With r²SCAN, we obtain for CeTa3S6 (space group P6322) a density of 6.89 g/cm³, an energy above competing phases of -61 meV/atom and a cohesive energy of 6.13 eV/atom.

With r²SCAN, we obtain for a TaB(116) slab (space group I4_1/amd, No. 141) a surface energy of 3.58 J/m2.